Simulation summary

Au₄Mg₂Se₃S₅ [#1] by PBEsol => calculated bandgap energy 0.50 eV
FeMn3Al2 [P4/mmm] by PBEsol => calculated bandgap energy 0.00 eV
Ge₂BO₃Br [#150] by PBEsol => calculated bandgap energy 2.92 eV
Mg₄RbP₂Sb [#123] by MVS => calculated bandgap energy 1.64 eV
ZrRh2Cu [Fm-3m], on the lattice of NbRh2Cu by HSE06 => calculated bandgap energy 0.00 eV
In₂Ag₂TeSe₃ [#5] by HSE06 => calculated bandgap energy 0.94 eV
Cd₄SSeTe₂ [#111], applied [001]–[100] shear of +6.75% by LDA (VWN) (remark: doubtful: the gap is so narrow that the bands may be crossed or inverted) => calculated bandgap energy 0.14 eV
MgB₂GeN₄ [#121], +2.4% strain applied along the [100] axis by HSE06 => calculated bandgap energy 4.34 eV